First-principles data

Calculations on a (010)-oriented surface of BiScSe<sub>3</sub> (P2<sub>1</sub>/m) (7.9-Å-thick slab) with DFT-r2SCAN yield an EA of 4.16 eV. Calculations on the (010) surface of Pb2Sn2SeTe3 (C2/m) (4.4 Å film) with HISS yield an EA of 3.51 eV. With optB86b-vdW, we obtain for a (110)-oriented surface of Ge<sub>4</sub>SeTe<sub>3</sub> (P2/c) (10.4-Å-thick slab) (remark: doubtful: the cells may differ in a second way, such as a distortion that only some of them made, so their differences needn't come from the stated change) an EA of 3.78 eV. Calculations on a (010)-oriented surface of AlInSe<sub>2</sub> (Cc) (8.7-Å-thick slab) with DFT-r2SCAN yield an EA of 3.20 eV. With HISS+SOC, we obtain for a (010)-oriented surface of LaAcS<sub>4</sub> (Cm) (12.9-Å-thick slab) an EA of 2.21 eV. Calculations on a (11-20)-oriented surface of AlRbPH (P6<sub>3</sub>mc) (7.9-Å-thick slab) with DFT-HSE06 yield an EA of 1.42 eV. Calculations on a (11-20)-oriented surface of ZnCaPH (P6<sub>3</sub>mc) (4.0-Å-thick slab) with DFT-r2SCAN yield an EA of 2.36 eV. Calculations on a (10-10)-oriented surface of Al<sub>2</sub>GaScO<sub>6</sub> (P-3m1) (8.2-Å-thick slab) with DFT-HSE06 yield an EA of 3.15 eV. Calculations on a (010)-oriented surface of HgCd<sub>4</sub>SeTe<sub>4</sub> (Cm) (4.5-Å-thick slab) with HISS yield an EA of 3.27 eV. Calculations on a (100)-oriented surface of perovskite HfSrS<sub>3</sub> (Pnma) (10.6-Å-thick slab) with DFT-HSE06 yield an EA of 4.13 eV. Calculations on a (001)-oriented surface of SrGeSe<sub>3</sub> (C2/m) (14.1-Å-thick slab) with MS-B86bl yield an EA of 3.22 eV. Calculations on a (100)-oriented surface of MgCaSi<sub>2</sub>P<sub>4</sub> (I-4) (12.6-Å-thick slab) with optB88-vdW yield an EA of 4.63 eV. With DFT-r2SCAN, we obtain for the (11-20) surface of CsYMnBr6 (P312) (7.0 Å film) an EA of 3.50 eV. Calculations on a (010)-oriented surface of ZnBeS<sub>2</sub> (Pmn2<sub>1</sub>) (14.5-Å-thick slab) with DFT (LDA) yield an EA of 3.41 eV. Calculations on a (110) film of ScNaCs<sub>2</sub>H<sub>6</sub> (approx. thickness 9 Å, Br instead of the outermost H) with DFT-r2SCAN yield an EA of 3.46 eV. Calculations on a (001)-oriented surface of PbO (P2<sub>1</sub>2<sub>1</sub>2<sub>1</sub>) (13.0-Å-thick slab) with DFT-r2SCAN yield an EA of 2.69 eV. With DFT-PBEsol, we obtain for a (110)-oriented surface of InScFr<sub>2</sub>Cl<sub>6</sub> (Fm-3m) (7.7-Å-thick slab) an EA of 2.79 eV. With BEEF-vdW, we obtain for the (11-20) surface of Ga3AlP2Sb2 (R3m) (10.2 Å film) an EA of 4.38 eV. Calculations on a (0001)-oriented surface of CmCl<sub>3</sub> (P6<sub>3</sub>/m) (10.3-Å-thick slab) with HISS yield an EA of 2.47 eV. With MS0, we obtain for a (001)-oriented surface of SnS (P2<sub>1</sub>2<sub>1</sub>2<sub>1</sub>) (19.4-Å-thick slab) an EA of 3.67 eV. Measurements on SnS (Pnma) find an electron affinity of 3.65 eV (single crystal, 300 K, XPS and IPES). Calculations on a (001) film of GaHg<sub>2</sub>CsSe<sub>4</sub> (around 9 Å in thickness, indices relative to the ordered structure's axes, outermost Hg exchanged for Cu) with DFT-r2SCAN yield an EA of 5.48 eV. Calculations on a (100)-oriented surface of PbCa<sub>2</sub> (Pnma) (7.4-Å-thick slab) with DFT-HSE06 yield an EA of 2.56 eV. Calculations on a (11-20)-oriented surface of B<sub>3</sub>P<sub>2</sub>As (P3m1) (9.8-Å-thick slab) with DFT (LDA) yield an EA of 5.25 eV. Calculations on a (010)-oriented surface of Zn<sub>4</sub>CdTe<sub>5</sub> (Cm) (8.7-Å-thick slab) with SCAN+rVV10 yield an EA of 3.49 eV.